DFT results

We ran r²SCAN on hexagonal Cu3 Si2 Sr1 (10-10) in P6_3/mmc (d_slab = 10.4 Å) and found that its nearest-neighbor distance averaged over all atoms is 2.485 Å, its slab thickness between the outermost nuclei is 10.07 Å and its shortest interatomic distance is 2.239 Å. When rhombohedral Mg1 Se3 Te1 Zn3 (11-20) in R3m (d_slab = 8.2 Å) is calculated with HSE06, the nearest-neighbor distance averaged over all atoms is 2.457 Å, the slab thickness between the outermost nuclei is 7.086 Å and the shortest interatomic distance is 2.396 Å. When the (11-20) surface of Nb4SnC2P in P-6m2 (6.5 Å film) is calculated with r²SCAN, the nearest-neighbor distance averaged over all atoms is 2.276 Å, the slab thickness between the outermost nuclei is 5.392 Å and the shortest interatomic distance is 2.086 Å. We ran r²SCAN on orthorhombic N1 Ti1 Zr1 (100) in Pmn2_1 (d_slab = 6.3 Å) and found that its nearest-neighbor distance averaged over all atoms is 2.037 Å, its slab thickness between the outermost nuclei is 4.715 Å and its shortest interatomic distance is 1.912 Å. We ran r²SCAN on tetragonal Ag2 Al2 La1 (100) in P4/nmm (d_slab = 6.6 Å) and found that its nearest-neighbor distance averaged over all atoms is 2.721 Å, its slab thickness between the outermost nuclei is 4.400 Å and its shortest interatomic distance is 2.475 Å. We ran r²SCAN on tetragonal Nb1 Sn1 Y1 (100) in P4/nmm (d_slab = 4.2 Å) and found that its nearest-neighbor distance averaged over all atoms is 2.897 Å, its slab thickness between the outermost nuclei is 2.245 Å and its shortest interatomic distance is 2.744 Å. We ran HSE06 on the (110) surface of CdHgTe2 in I-42d (9.2 Å film) and found that its nearest-neighbor distance averaged over all atoms is 2.780 Å, its slab thickness between the outermost nuclei is 7.464 Å and its shortest interatomic distance is 2.772 Å. We ran r²SCAN on tetragonal Ge1 Ni1 Ru2 Si2 (110) in P4/mmm (d_slab = 6.3 Å) and found that its nearest-neighbor distance averaged over all atoms is 2.444 Å, its slab thickness between the outermost nuclei is 4.981 Å and its shortest interatomic distance is 2.357 Å. We ran r²SCAN on orthorhombic Ga4 Sr3 (010) in Immm (d_slab = 9.4 Å) and found that its nearest-neighbor distance averaged over all atoms is 2.829 Å, its slab thickness between the outermost nuclei is 7.261 Å and its shortest interatomic distance is 2.488 Å. When cubic Al1 Mn2 Ti1 (110) in Fm-3m (d_slab = 10.4 Å) is calculated with r²SCAN (remark: doubtful), the nearest-neighbor distance averaged over all atoms is 2.587 Å, the slab thickness between the outermost nuclei is 8.714 Å and the shortest interatomic distance is 2.577 Å. We ran PBEsol on the (110) surface of RhCo in P4mm (5.5 Å film) and found that its nearest-neighbor distance averaged over all atoms is 2.446 Å, its slab thickness between the outermost nuclei is 3.730 Å and its shortest interatomic distance is 2.315 Å. We ran r²SCAN on tetragonal Pt5 Sc1 Zn4 (110) in P4/mmm (d_slab = 4.1 Å) and found that its nearest-neighbor distance averaged over all atoms is 2.667 Å, its slab thickness between the outermost nuclei is 2.442 Å and its shortest interatomic distance is 2.631 Å. When C54 titanium digermanide (110) (d_slab = 4.3 Å) is calculated with r²SCAN, the nearest-neighbor distance averaged over all atoms is 2.556 Å, the slab thickness between the outermost nuclei is 3.247 Å and the shortest interatomic distance is 2.516 Å. We ran PBEsol on a film with its surfaces parallel to the (10-10) planes of Au1 Ga1 (thickness ~10 Å, In replacing the outermost Ga atoms) and found that its nearest-neighbor distance averaged over all atoms is 2.659 Å, its thickness between the outermost atoms is 9.568 Å and its separation between a replacement atom and the closest atom in the rest of the thin film is 2.823 Å. When a (10-10) film of WRu5 (about 8 Å thick ({11-20} on the underlying hexagonal axes), with Ir for the outermost Ru) is calculated with PBEsol, the nearest-neighbor distance averaged over all atoms is 2.631 Å, the thickness between the outermost atoms is 6.688 Å and the separation between a replacement atom and the closest atom in the rest of the thin film is 2.618 Å. When the (100) surface of V3Ru5 in Pbam (7.8 Å film) is calculated with r²SCAN, the nearest-neighbor distance averaged over all atoms is 2.413 Å, the slab thickness between the outermost nuclei is 6.687 Å and the shortest interatomic distance is 2.279 Å. We ran HSE06 on monoclinic Ag1 Cd1 In1 Se3 (010) in Cm (d_slab = 8.5 Å) and found that its nearest-neighbor distance averaged over all atoms is 2.573 Å, its slab thickness between the outermost nuclei is 7.217 Å and its shortest interatomic distance is 2.516 Å. We ran PBEsol on a film with its surfaces parallel to the (11-20) planes of ordered InP0.75As0.25 (thickness ≈ 10 Å, indexed as {110} in the underlying cubic cell, Sb substituted for the outermost As) and found that its nearest-neighbor distance averaged over all atoms is 2.544 Å, its thickness between the outermost atoms is 9.628 Å and its separation between a replacement atom and the closest atom in the rest of the thin film is 2.767 Å. When trigonal As1 I6 Mn1 Tl1 (11-20) in P312 (d_slab = 14.6 Å) is calculated with PBEsol, the nearest-neighbor distance averaged over all atoms is 2.792 Å, the slab thickness between the outermost nuclei is 13.99 Å and the shortest interatomic distance is 2.632 Å. We ran r²SCAN on orthorhombic Mo4 Nb2 W1 (100) in Fmm2 (d_slab = 7.9 Å) and found that its nearest-neighbor distance averaged over all atoms is 2.560 Å, its slab thickness between the outermost nuclei is 6.325 Å and its shortest interatomic distance is 2.413 Å. When trigonal Br6 Ge1 Tl1 Y1 (11-20) in P312 (d_slab = 10.8 Å) is calculated with HSE06, the nearest-neighbor distance averaged over all atoms is 2.741 Å, the slab thickness between the outermost nuclei is 10.37 Å and the shortest interatomic distance is 2.479 Å. We ran r²SCAN+D3(BJ) on a nanosheet of rhombohedral hafnium ditelluride in R-3m (1 layer thick) and found that its nearest-neighbor distance averaged over all atoms is 2.883 Å, its thickness between the outermost atoms is 3.486 Å and its lattice parameter a is 3.977 Å. We ran r²SCAN on monoclinic Ag8 Au1 Pt2 (001) in C2/m (d_slab = 18.3 Å) and found that its nearest-neighbor distance averaged over all atoms is 2.798 Å, its slab thickness between the outermost nuclei is 17.84 Å and its shortest interatomic distance is 2.715 Å. We ran PBEsol on a film with its surfaces parallel to the (100) planes of P4 Pd2 Sr1 (slab thickness of about 10 Å, indexed in the ordered cell, P atoms nearest the surface replaced with Sb) and found that its nearest-neighbor distance averaged over all atoms is 2.372 Å, its thickness between the outermost atoms is 10.87 Å and its separation between a replacement atom and the closest atom in the rest of the thin film is 2.505 Å. When tetragonal Ge2 La1 Pd1 Si1 (100) in I4mm (d_slab = 4.4 Å) is calculated with r²SCAN, the nearest-neighbor distance averaged over all atoms is 2.628 Å, the slab thickness between the outermost nuclei is 2.548 Å and the shortest interatomic distance is 2.447 Å. We ran HSE06 on tetragonal vanadium(III) oxyfluoride (001) in P4_12_12 (d_slab = 12.1 Å) and found that its nearest-neighbor distance averaged over all atoms is 1.903 Å, its slab thickness between the outermost nuclei is 10.78 Å and its shortest interatomic distance is 1.787 Å. When tetragonal Mo1 Nb8 (100) in I4/mmm (d_slab = 9.8 Å) is calculated with r²SCAN, the nearest-neighbor distance averaged over all atoms is 2.739 Å, the slab thickness between the outermost nuclei is 7.928 Å and the shortest interatomic distance is 2.674 Å. We ran HSE06+D3 on a nanosheet of orthorhombic ordered SnS0.5Se1.5 in Pmn2_1 (1 layer thick) and found that its nearest-neighbor distance averaged over all atoms is 2.636 Å, its thickness between the outermost atoms is 3.164 Å, its lattice parameter a is 3.771 Å and its b-axis length is 6.522 Å. When hexagonal Ga1 Sn1 Ti4 (11-20) in P-6m2 (d_slab = 6.9 Å) is calculated with r²SCAN, the nearest-neighbor distance averaged over all atoms is 2.703 Å, the slab thickness between the outermost nuclei is 5.501 Å and the shortest interatomic distance is 2.626 Å. When a nanosheet of orthorhombic bismuth telluride in Pnma (1 layer thick) is calculated with r²SCAN+D3(BJ), the nearest-neighbor distance averaged over all atoms is 2.977 Å, the thickness between the outermost atoms is 6.641 Å, the lattice parameter a is 4.371 Å and the b-axis length is 10.82 Å. When a film with its surfaces parallel to the (100) planes of Al1 Ga2 Ta1 (~11 Å thick ({110} of the parent tetragonal lattice), outermost Al replaced by In) is calculated with PBEsol, the nearest-neighbor distance averaged over all atoms is 2.691 Å, the thickness between the outermost atoms is 10.42 Å and the separation between a replacement atom and the closest atom in the rest of the thin film is 2.988 Å. We ran r²SCAN on tetragonal Hf1 Ni5 Sc4 (110) in P4/mmm (d_slab = 8.8 Å) and found that its nearest-neighbor distance averaged over all atoms is 2.568 Å, its slab thickness between the outermost nuclei is 6.902 Å and its shortest interatomic distance is 2.508 Å.